4H-SiC:S (P63mc, [S] = 3.0×10²¹ cm⁻³, 6.25% of Si sites), neutral impurity under periodic boundary conditions, cubic-like (k) site surrounded by 4 C, site-symmetry group m (Cs), cell held at the undoped r2SCAN lattice, without spin-orbit coupling; TASK on r2SCAN geometries (remark: not checked against measurements); calculated mean energy of the in-gap impurity band above the valence band maximum 1.52 eV; calculated E_bottom(in-gap impurity band) − EV 0.49 eV; calculated upper edge of the dopant-induced band in the gap with respect to the valence-band maximum 2.03 eV; in-gap impurity band filling 100 %; degree of localisation on S of the impurity band in the gap 29 %; total projected weight of the in-gap impurity states on S's neighbors 43 %
heavily O-doped Si3Ge (P-4m2) with 2.08% substitution on the Si sublattice (7.5×10²⁰ cm⁻³), long-range-ordered alloy, q = 0 dopant with periodic images, nearest neighbors 2 Si and 2 Ge, r2SCAN lattice of the undoped host, site point group mm2, no SOC; HSE06 on r2SCAN geometries (remark: not checked against measurements); calculated mean energy of the in-gap impurity band above the valence band maximum 0.92 eV; calculated E_bottom(in-gap impurity band) − EV 0.71 eV; calculated upper edge of the dopant-induced band in the gap with respect to the valence-band maximum 1.13 eV; in-gap impurity band filling 0.0 %; degree of localisation on O of the impurity band in the gap 1 %; total projected weight of the in-gap impurity states on O's neighbors 48 %
oxygen-doped SiGe (F-43m) with a dopant concentration of 3.7×10²⁰ atoms/cm³ (1.56% of the silicon replaced), non-SOC calculation, atomically ordered alloy, regular array of charge-neutral dopants, local symmetry 3m, undoped lattice constants from r2SCAN; TASK on r2SCAN geometries (remark: not checked against measurements; another form is close in energy, and other methods may prefer it); calculated mean energy of the in-gap impurity band above the valence band maximum 0.81 eV; calculated E_bottom(in-gap impurity band) − EV 0.53 eV; calculated upper edge of the dopant-induced band in the gap with respect to the valence-band maximum 0.96 eV; in-gap impurity band filling 0.0 %; degree of localisation on O of the impurity band in the gap 6 %; total projected weight of the in-gap impurity states on O's neighbors 45 %
4H-SiC (P63mc) at a substitutional Se doping level of 7.6×10²⁰/cm³ (1.56% of C lattice sites), dopants neutral and periodically repeated, site with 4 Si nearest neighbours (hexagonal), cell held at the undoped r2SCAN lattice, Wyckoff site symmetry m, SOC off; HSE06 on r2SCAN geometries (remark: not checked against measurements; another form is close in energy, and other methods may prefer it); calculated mean energy of the in-gap impurity band above the valence band maximum 2.29 eV; calculated E_bottom(in-gap impurity band) − EV 1.97 eV; calculated upper edge of the dopant-induced band in the gap with respect to the valence-band maximum 2.41 eV; in-gap impurity band filling 100 %; degree of localisation on Se of the impurity band in the gap 3 %; total projected weight of the in-gap impurity states on Se's neighbors 26 %
Sb_Zn-doped Zn2SnO4 (P4122) at 12.5% site fraction, 3.1×10²¹ Sb/cm³, ordered neutral dopants, site CN = 4 (O neighbors), undoped-host lattice (r2SCAN), site sym. 2, w/o SOC; HSE06 on r2SCAN geometries (remark: not checked against measurements; its carriers are neither clearly free nor bound); calculated mean energy of the in-gap impurity band above the valence band maximum 1.50 eV; calculated E_bottom(in-gap impurity band) − EV 0.56 eV; calculated upper edge of the dopant-induced band in the gap with respect to the valence-band maximum 1.80 eV; in-gap impurity band filling 100 %; degree of localisation on Sb of the impurity band in the gap 32 %; total projected weight of the in-gap impurity states on Sb's neighbors 49 %